Sc diffusion along the coincidence interface of Ru(0001) with Ti-terminated TiN(111), matched at 16:13 surface cells, rotated by 13.9°, TiN strained by 0.3% and 0.3% / DFT (PBEsol) (remark: the same calculation in r2SCAN missed its lab check; an idealized interface) / activation energy for migration of the Sc–vacancy pair on Ru sites along [21̄1̄0] 2.72 eV / activation energy for migration of the Sc–vacancy pair on Ru sites along [011̄0] 2.72 eV
amorphous multicomponent oxide with In, Ga and Zn cations in a mole ratio of 1:3:6, O atom (bonded to 1 In, 1 Ga and 2 Zn; 3.88 Å from the defect) at an O vacancy (charge +2; the missing O was bonded to 2 Ga and 1 Zn; nearest metals Ga at 1.8 Å, Zn at 1.9 Å, Ga at 2.7 Å, In at 3.1 Å and Zn at 3.1 Å) / r2SCAN meta-GGA (remark: such values missed their lab check; a learned potential made the glass) / ¹⁷O QCC (C_Q) 1.41 MHz / electric field gradient asymmetry parameter 0.57
amorphous multicomponent oxide with In, Ga and Zn cations in a mole ratio of 2:1:3, 11 O atoms (those within 4 Å of the defect) at interstitial H (charge -1; as H on metal; nearest metals Zn at 1.7 Å, Zn at 1.7 Å, Zn at 2.6 Å, Zn at 2.7 Å and Zn at 3.0 Å) / r2SCAN meta-GGA (remark: not checked against measurements; a learned potential made the glass; usually not the lowest form at this charge; includes a lasting rearrangement of the glass; without the cell's charged background, about 0.2 eV higher per unit of positive charge) / mean initial-state O 1s core-level shift (CLS) in binding energy vs. the same atoms without the defect -0.13 eV
alpha-aluminium oxide [R3̄c], N at the O position complexed with Y at the Al position, energetically preferred configuration in each charge state / DD-r²SCAN (remark: not checked against measurements) / V_rel (q = 0) 15.4 Å3